Simulation summary

rhombohedral Al$_2$CS in R3m, No. 160 by MS2 -> density of states within about 0.4 eV of the Fermi level 0.091 states/eV per atom